Calculated properties

crystal  system  theory  remark  shift of the vacuum level by the adsorbate (relative to the adsorbate-free surface) [eV]
OH-terminated α-cristobalite SiO2(101) bearing 4.9 single Si–OH groups per square nanometer  adsorbed product of the step O-Sn(NMe2)3* + NH3 → O-Sn(NH2)(NMe2)2* + HNMe2 (earlier: Sn(NMe2)4 binds at O-H and loses NMe2 as HNMe2), adsorbate coverage of 0.61 per nm²  r2SCAN on r2SCAN+rVV10 geometries  the product may have lower forms  -0.82